Computed values

Crystal; Symmetry; Functional; Remark; Energy relative to the Amm2 structure [meV/atom]
Hf1 O6 Pb2 Ti1; R3m, no. 160; SCAN; doubtful: it includes the strain energy of another functional's geometry; -1.86
Ba1 O6 Sr1 Zr2; Cmmm, no. 65; LAK; doubtful: it includes the strain energy of another functional's geometry; -1.65
Ba1 Ca1 O6 Zr2; P4/mmm, no. 123; PBE; doubtful: it includes the strain energy of another functional's geometry; 13.74
SrZrO3; R3m; MACE-MPA-0 (machine-learned potential); -; 0.69
ordered PbS0.5Se0.5; P4/mmm, no. 123; PBE; doubtful: it includes the strain energy of another functional's geometry; -53.24
Co1 Fe1; Cmmm, no. 65; MEAM (force field); -; 4.19
rhombohedral BaTiO3; R3m, no. 160; WC; doubtful: it includes the strain energy of another functional's geometry; -0.24
F1 Nb1 Se2; P4/mmm, no. 123; PBE; doubtful: it includes the strain energy of another functional's geometry; -7.60